Computed values

Compound	Symmetry	Functional	Result
V2Pd5Au5	P-1	r2SCAN meta-GGA	states at Fermi level with spin-orbit coupling 0.58 per eV per atom
LaY₂Ir	Pnma, No. 62	r2SCAN meta-GGA	states at Fermi level with spin-orbit coupling 0.77 per eV per atom; cohesive energy with spin-orbit coupling 5.17 eV/atom
Cu₂ZnNiTe₄	I4̄2m, No. 121	r2SCAN+rVV10	states at Fermi level with spin-orbit coupling 0.64 per eV per atom
Ta₄Ni₃Te₁₆	C2/m, No. 12	r2SCAN+rVV10	states at Fermi level with spin-orbit coupling 0.22 per eV per atom
Ta2Co5ZnB2	P4/mbm	r2SCAN meta-GGA	states at Fermi level with spin-orbit coupling 0.50 per eV per atom; cohesive energy with spin-orbit coupling 5.54 eV/atom
In5Ga2Sn2	C2/m	r2SCAN meta-GGA	states at Fermi level with spin-orbit coupling 0.33 per eV per atom
MgAg₅Sb	P4/mmm, No. 123	r2SCAN meta-GGA	states at Fermi level with spin-orbit coupling 0.38 per eV per atom
Pd₅PtAs	P4/mmm, No. 123	r2SCAN meta-GGA	states at Fermi level with spin-orbit coupling 0.63 per eV per atom
Y₂RhSb	Amm2, No. 38	r2SCAN meta-GGA	states at Fermi level with spin-orbit coupling 0.31 per eV per atom
Hg₂NbF₆	P3̄1m, No. 162	r2SCAN+rVV10	states at Fermi level with spin-orbit coupling 0.06 per eV per atom
Ni₈Rh₆Pt	P1̄, No. 2	r2SCAN meta-GGA	states at Fermi level with spin-orbit coupling 1.04 per eV per atom; cohesive energy with spin-orbit coupling 4.88 eV/atom
Cs₃Pu₂Br₅Cl₂	I4/mmm, No. 139	r2SCAN+rVV10	states at Fermi level with spin-orbit coupling 1.47 per eV per atom
Zr₆IrN	P1̄, No. 2	r2SCAN meta-GGA	states at Fermi level with spin-orbit coupling 0.53 per eV per atom; cohesive energy with spin-orbit coupling 6.32 eV/atom
Zr₂Pd₉Sb	P4/mmm, No. 123	r2SCAN meta-GGA	states at Fermi level with spin-orbit coupling 0.30 per eV per atom
Zr₂Zn₃Sn	Fmmm, No. 69	r2SCAN meta-GGA	states at Fermi level with spin-orbit coupling 0.35 per eV per atom
RbNaHg₂Sb₂	P3̄m1, No. 164	r2SCAN+rVV10	states at Fermi level with spin-orbit coupling 0.05 per eV per atom
BaAuIn₆	P4/mmm, No. 123	r2SCAN meta-GGA	states at Fermi level with spin-orbit coupling 0.30 per eV per atom
Mg₄Ir₇P₆	Im3̄m, No. 229	r2SCAN meta-GGA	states at Fermi level with spin-orbit coupling 0.25 per eV per atom; cohesive energy with spin-orbit coupling 4.92 eV/atom
Ba₂Au₃ZnBi₄	P4̄m2, No. 115	r2SCAN+rVV10	states at Fermi level with spin-orbit coupling 0.27 per eV per atom
Li₃Zn₂Sn₄	P6₃/mmc, No. 194	r2SCAN meta-GGA	states at Fermi level with spin-orbit coupling 0.20 per eV per atom
ZrTa₂B₄	Immm, No. 71	r2SCAN meta-GGA	states at Fermi level with spin-orbit coupling 0.13 per eV per atom; cohesive energy with spin-orbit coupling 7.42 eV/atom
HfNbIr2	P4/mmm	r2SCAN meta-GGA	states at Fermi level with spin-orbit coupling 0.73 per eV per atom; cohesive energy with spin-orbit coupling 7.02 eV/atom
WCrRh₆	P4/mmm, No. 123	r2SCAN meta-GGA	states at Fermi level with spin-orbit coupling 0.80 per eV per atom; cohesive energy with spin-orbit coupling 5.53 eV/atom
Ti₃TaSn₂	P3̄m1, No. 164	r2SCAN meta-GGA	states at Fermi level with spin-orbit coupling 0.56 per eV per atom
NiAuGa₄	P4/mmm, No. 123	r2SCAN meta-GGA	states at Fermi level with spin-orbit coupling 0.31 per eV per atom
TiPtSi	P6̄2m, No. 189	r2SCAN meta-GGA	states at Fermi level with spin-orbit coupling 0.37 per eV per atom; cohesive energy with spin-orbit coupling 5.83 eV/atom
La₆As₂P₃Te	C2/m, No. 12	r2SCAN+rVV10	states at Fermi level with spin-orbit coupling 0.21 per eV per atom
CaMg₄Ir	Pmma, No. 51	r2SCAN meta-GGA	states at Fermi level with spin-orbit coupling 0.49 per eV per atom; cohesive energy with spin-orbit coupling 2.81 eV/atom
Fe₂Pd₄Au₃	C2/m, No. 12	r2SCAN meta-GGA	states at Fermi level with spin-orbit coupling 0.65 per eV per atom
Hf₂MnCo₃	R3̄m, No. 166	r2SCAN meta-GGA	states at Fermi level with spin-orbit coupling 0.59 per eV per atom; cohesive energy with spin-orbit coupling 5.16 eV/atom
Fe₃Pd₃Pt₂	Cmmm, No. 65	r2SCAN meta-GGA	states at Fermi level with spin-orbit coupling 0.54 per eV per atom
Ti₆IrAs₂	P6̄2m, No. 189	r2SCAN meta-GGA	states at Fermi level with spin-orbit coupling 0.70 per eV per atom